Simulation summary

| Formula | Space group | Case | Functional | Remark | Result |
|---|---|---|---|---|---|
| L11 AuCu | - | Cd atom occupying an Au lattice site (Cd_Au), 1 in every 16 substituted | HSE06 hybrid DFT | - | density of electronic states g(E) within roughly 0.4 eV on either side of the Fermi level 0.255 states/eV per atom |
| Pt5Al | Cmmm | Au substituting for Pt (site 1 of 3), 1 in 30 | HSE06 hybrid DFT | - | density of electronic states g(E) within roughly 0.4 eV on either side of the Fermi level 0.529 states/eV per atom |
| Al3CoNi3Pt | Pm | neutral Al on the Ni site (Al_Ni) (site 2 of 3), simulation box of 24 atoms | OFR2 | - | density of electronic states g(E) within roughly 0.4 eV on either side of the Fermi level 0.537 states/eV per atom |
| CrGa2Nb6 | P31m | Cd atom occupying a Ga lattice site (Cd_Ga), 1 in every 6 substituted | HSE06 hybrid DFT | - | density of electronic states g(E) within roughly 0.4 eV on either side of the Fermi level 0.662 states/eV per atom |
| Ti3Sb | I4/mmm | neutral Ti vacancy (site 2 of 2), 36-atom cell | r2SCAN meta-GGA | - | density of electronic states g(E) within roughly 0.4 eV on either side of the Fermi level 1.016 states/eV per atom; spin polarization P close to the Fermi level 5.96 %; net spin magnetic moment per cell 7.708 μB; maximum site-projected spin moment 0.847 μB |
| Al3Ti | I4/mmm | Sc atom occupying an Al lattice site (Sc_Al) (site 2 of 5), doped with 8.33% scandium | GGA-PBEsol | - | density of electronic states g(E) within roughly 0.4 eV on either side of the Fermi level 0.536 states/eV per atom |
| Cu2Sc2Si3 | P2_1/m | - | r²SCAN+D3(BJ) | - | density of electronic states g(E) within roughly 0.4 eV on either side of the Fermi level 0.266 states/eV per atom |
| Ta2Ru3In | P4/mmm | neutral In-on-Ru antisite (next to 6 Ru and 8 Ta), 24-atom cell | r2SCAN meta-GGA | - | density of electronic states g(E) within roughly 0.4 eV on either side of the Fermi level 0.751 states/eV per atom |
| beta-AlNi | - | - | GGA-PBEsol | - | density of electronic states g(E) within roughly 0.4 eV on either side of the Fermi level 0.428 states/eV per atom |
| Au3O2 | R-3m | - | SCAN | - | density of electronic states g(E) within roughly 0.4 eV on either side of the Fermi level 0.384 states/eV per atom |
| Ag3Al7GeY3 | P1 | two solute atoms far from each other | r²SCAN+SOC | - | density of electronic states g(E) within roughly 0.4 eV on either side of the Fermi level 0.368 states/eV per atom |
| CeInPt | P-62m | - | r2SCAN meta-GGA | doubtful: the average over energy may be far from the value at the Fermi level itself, and can even change the other way | density of electronic states g(E) within roughly 0.4 eV on either side of the Fermi level 3.322 states/eV per atom |
| Ca2Pt4Ga3Al | P-4m2 | neutral Ca interstitial, 30-atom cell | HSEsol | - | density of electronic states g(E) within roughly 0.4 eV on either side of the Fermi level 0.317 states/eV per atom |
| LaO2SbY | I4mm | neutral interstitial B atom (B_i), simulation box of 25 atoms | rev-vdW-DF2 | - | density of electronic states g(E) within roughly 0.4 eV on either side of the Fermi level 0.087 states/eV per atom |
| CrZnZr2 | P4/mmm | - | r²SCAN+rVV10 | - | density of electronic states g(E) within roughly 0.4 eV on either side of the Fermi level 1.080 states/eV per atom |
| CaNiCu4 | P-6m2 | - | v2-sregTM | - | density of electronic states g(E) within roughly 0.4 eV on either side of the Fermi level 0.375 states/eV per atom |
| IrPt2RhSc2Zn2 | P-4m2 | - | vdW-DF-cx | - | density of electronic states g(E) within roughly 0.4 eV on either side of the Fermi level 0.399 states/eV per atom |
| HfIr3Sc2Ti | Cm | - | rMS-RPBEl | - | density of electronic states g(E) within roughly 0.4 eV on either side of the Fermi level 0.402 states/eV per atom |
| Pt4Si3Sr2 | C2 | - | AM05 | doubtful: the cell's symmetry or starting geometry may have kept it from a lower structure | density of electronic states g(E) within roughly 0.4 eV on either side of the Fermi level 0.543 states/eV per atom |
| CrB | Cmcm | - | DFT-LDA | - | density of electronic states g(E) within roughly 0.4 eV on either side of the Fermi level 0.707 states/eV per atom |
| CoGa4RuSc3 | P3 | neutral native Co interstitial (Co_i), simulation box of 27 atoms | HSE06 hybrid DFT | - | density of electronic states g(E) within roughly 0.4 eV on either side of the Fermi level 0.367 states/eV per atom |
| AlFe4W | F-43m | Ga atom occupying an Al lattice site (Ga_Al), 1 in every 4 substituted | GGA-PBEsol | - | density of electronic states g(E) within roughly 0.4 eV on either side of the Fermi level 1.003 states/eV per atom; spin polarization P close to the Fermi level -12.10 %; net spin magnetic moment per cell 23.1 μB; maximum site-projected spin moment 1.542 μB |
| TiPt2Se3Te3 | P3m1 | Cl substituting for Te (site 3 of 3), 1 in 12 | DFT-LDA | - | density of electronic states g(E) within roughly 0.4 eV on either side of the Fermi level 0.526 states/eV per atom; spin polarization P close to the Fermi level 10.16 %; net spin magnetic moment per cell 0.843 μB; maximum site-projected spin moment 0.199 μB |
| AgCu8Se6 | R-3 | - | r2SCAN meta-GGA | - | density of electronic states g(E) within roughly 0.4 eV on either side of the Fermi level 0.547 states/eV per atom |